a mean-field microkinetic model on rev-vdW-DF2 (worse than guessing on published processes) predicts that thermal ALD of Rh on Rh(100) from [RhCl(PF3)2]2, then NH3 (doses: 10 Pa for 2 s then 100 Pa for 10 s, with 5 s purges) (remark: this model missed its lab check; depends on steps whose barriers are unknown; saturation is unsure, as dense layers rebuild the surface; self-limited growth) has a net Rh growth per cycle (200 °C) of 0.37 atoms/nm².